formula & space group & system & functional & remark & ΔE$_{sub}$ [eV] \\
\hline
triclinic bismuth orthotantalate & - & Lu$_{Bi}$ (site 2 of 2), 1/4 substitution & LDA & doubtful: it includes the strain energy of another functional's geometry & -5.8 \\
hexagonal Ni$_{3}$In & - & Mo$_{Ni}$, 1/18 substitution & r²SCAN & doubtful: it includes the strain energy of another functional's geometry & 0.9 \\
rhombohedral LaNiO$_{3}$ & - & P$_{Ni}$, 1/8 substitution & HSE06 & - & -11.3 \\
Co5Pt7 & Cm & Fe substituting for Co (site 4 of 5), 1 in 15 & PET-OMat-S (machine-learned potential) & - & -0.3 \\
TiCoSi & P-62m & Cd substituting for Ti, 1 in 9 & r2SCAN+SOC & doubtful: it includes the strain energy of another functional's geometry & 3.1 \\
Au$_{2}$Sb & P6$_{3}$/mmc & Ga$_{Sb}$, 1/8 substitution & PBEsol+D3(BJ) & doubtful: it includes the strain energy of another functional's geometry & -0.3 \\
double perovskite Ba2CdWO6 & Fm-3m & Ga substituting for Cd, 1 in 4 & r2SCAN+D3(BJ) & - & 0.8 \\
diplatinum silicide & I4/mmm & Li$_{Pt}$, 1/32 substitution & vdW-DF2 & doubtful: it includes the strain energy of another functional's geometry & -0.2 \\
cubic lutetium digermanate & - & Sb$_{Ge}$, 1/8 substitution & PBEsol & - & 2.9 \\
Nb$_{4}$Mo$_{3}$Cr & P4/mmm & Zr$_{Nb}$ (8-fold site), 1/16 substitution & revTPSS & doubtful: it includes the strain energy of another functional's geometry & 0.4 \\
MnAl6 & Cmcm & In substituting for Mn, 1 in 4 & HSE06 & - & 2.0 \\
Bi$_{2}$STeCl$_{2}$ & P3m1 & O$_{Cl}$ (site 1 of 2), 1/8 substitution & r²SCAN & doubtful: it includes the strain energy of another functional's geometry & 1.0 \\
Sc$_{3}$Rh$_{2}$In$_{3}$ & P-62m & Sn$_{In}$, 1/9 substitution & optB88-vdW & doubtful: it includes the strain energy of another functional's geometry & -0.3 \\
AgH$_{4}$WNS$_{4}$ & I-4 & P$_{N}$, 1/4 substitution & r2SCAN+D3(BJ) & - & 2.0 \\
Y$_{3}$Ag$_{2}$Al$_{7}$ & C2/m & Pb$_{Al}$ (6-fold site), 1/21 substitution & r2SCAN+rVV10 & doubtful: it includes the strain energy of another functional's geometry & 1.1 \\
SrPt$_{3}$Si$_{2}$ & P6/mmm & Sn$_{Si}$, 1/12 substitution & r2SCAN+rVV10+SOC & doubtful: it includes the strain energy of another functional's geometry & 0.7 \\